Calculated properties

SrB₄Se₇ [Pmn2₁] was studied in r2SCAN, where its NN B–Se separation equals 2.04 angstrom and its NN Sr–Se separation equals 3.26 angstrom.
Ca3SbTe [Cmce] was studied in r2SCAN+rVV10, where its NN Ca–Te separation equals 3.06 angstrom and its NN Ca–Sb separation equals 3.18 angstrom.
Within r2SCAN+U, Ra₂CuPoO₆ [I4/mmm] is found to have a NN Cu–O separation of 2.00 angstrom, a NN Po–O separation of 2.02 angstrom and a NN Ra–O separation of 2.90 angstrom.
Within r2SCAN+rVV10, Cs3Tl2NpCl9 [P-3m1] is found to have a NN Np–Cl separation of 2.60 angstrom, a NN Tl–Cl separation of 2.90 angstrom and a NN Cs–Cl separation of 3.55 angstrom.
Within r2SCAN+rVV10, C₁₃H₁₀CdFNO₅ [P1̄] is found to have a NN H–O separation of 0.98 angstrom, a NN H–C separation of 1.08 angstrom, a NN C–O separation of 1.26 angstrom, a NN N–C separation of 1.33 angstrom, a NN C–F separation of 1.35 angstrom and a smallest carbon–carbon separation d_min of 1.38 angstrom.
Within r2SCAN+U, Mn6O11F [P1] is found to have a NN Mn–O separation of 1.81 angstrom and a NN Mn–F separation of 1.94 angstrom.
Ti₄Mn₂Ga₅ [P2/m] was studied in r2SCAN, where its smallest manganese–manganese separation d_min equals 2.37 angstrom, its NN Mn–Ga separation equals 2.54 angstrom, its smallest gallium–gallium separation d_min equals 2.64 angstrom and its NN Ti–Mn separation equals 2.76 angstrom.
Within r2SCAN+U, GaCrSnO₆ [P4₂nm] is found to have a NN Cr–O separation of 1.85 angstrom, a NN Ga–O separation of 1.96 angstrom and a NN Sn–O separation of 2.02 angstrom.
Cs₂WO₄ [Pnma] was studied in r2SCAN, where its NN W–O separation equals 1.78 angstrom and its NN Cs–O separation equals 2.95 angstrom.
SrMg2Zn2Si2 [R-3m] was studied in r2SCAN, where its NN Zn–Si separation equals 2.53 angstrom, its NN Mg–Zn separation equals 2.76 angstrom and its NN Sr–Si separation equals 3.33 angstrom.
Within r2SCAN, Y₂Fe₂C₃ [C2/m] is found to have a NN Fe–C separation of 1.79 angstrom and a NN Y–C separation of 2.43 angstrom.
Co2Fe3P6TeO24 [P1] was studied in r2SCAN+U, where its NN P–O separation equals 1.50 angstrom, its NN Fe–O separation equals 1.93 angstrom, its NN Te–O separation equals 2.04 angstrom and its NN Co–O separation equals 2.08 angstrom.
Mg₂RuSi₂ [C2/m] was studied in r2SCAN, where its NN Ru–Si separation equals 2.34 angstrom, its smallest silicon–silicon separation d_min equals 2.35 angstrom and its NN Mg–Si separation equals 2.77 angstrom.
LiBa₃Ir₂O₉ [P6₃/mmc] was studied in r2SCAN, where its NN Ir–O separation equals 1.89 angstrom, its NN Li–O separation equals 2.11 angstrom and its NN Ba–O separation equals 2.90 angstrom.
Within r2SCAN, Sc₃TiAs₄ [Cmmm] is found to have a NN Ti–As separation of 2.64 angstrom and a NN Sc–As separation of 2.69 angstrom.
Fr₂U₃S₆ [C2/m] was studied in r2SCAN+rVV10, where its NN U–S separation equals 2.78 angstrom and its NN Fr–S separation equals 3.59 angstrom.
CrPd5Pt2 [Pbam] was studied in r2SCAN, where its NN Cr–Pd separation equals 2.70 angstrom and its NN Pd–Pt separation equals 2.71 angstrom.
CoIn₂IO₈ [Cmmm] was studied in r2SCAN, where its NN Co–O separation equals 1.84 angstrom, its NN I–O separation equals 1.88 angstrom and its NN In–O separation equals 2.10 angstrom.
MgH₄C₄O₆ [I222] was studied in r2SCAN, where its NN H–O separation equals 0.98 angstrom, its NN H–C separation equals 1.09 angstrom, its NN C–O separation equals 1.25 angstrom and its NN Mg–O separation equals 2.04 angstrom.
Within r2SCAN, Ca8Pt3Au2 [Cmmm] is found to have a NN Ca–Pt separation of 2.99 angstrom and a NN Ca–Au separation of 3.09 angstrom.
Within r2SCAN, Hf₂ZnSb [P2₁/m] is found to have a NN Zn–Sb separation of 2.66 angstrom and a NN Hf–Zn separation of 2.67 angstrom.
Within r2SCAN, Sc4GeTeSe2 [P2/m] is found to have a NN Sc–Ge separation of 2.69 angstrom, a NN Sc–Se separation of 2.69 angstrom and a NN Sc–Te separation of 2.88 angstrom.
Within r2SCAN+rVV10, C₈H₈Cl₃N₃O₄S₂ [P1̄] is found to have a NN H–N separation of 1.02 angstrom, a NN C–H separation of 1.08 angstrom, a NN C–N separation of 1.35 angstrom, a smallest carbon–carbon separation d_min of 1.38 angstrom, a NN O–S separation of 1.43 angstrom and a NN C–Cl separation of 1.72 angstrom.
MnAgAuGa [P4̄m2] was studied in r2SCAN, where its NN Mn–Ag separation equals 2.76 angstrom, its NN Mn–Au separation equals 2.76 angstrom, its NN Ag–Ga separation equals 2.77 angstrom and its NN Au–Ga separation equals 2.77 angstrom.